Formula  Space group  Functional  Remark  Hill shear modulus [GPa]  Young's modulus (Voigt–Reuss–Hill average) [GPa]  Elastic constant C11 [GPa]  Elastic constant C12 [GPa]  Elastic constant C13 [GPa]  Elastic constant C33 [GPa]
V-Rh compound V4Rh5  I4/mmm  PET-OMat-S (machine-learned potential)  doubtful: the cell is unstable against strain in DFT  73.08  196.9  265.4  209.2  177.0  281.3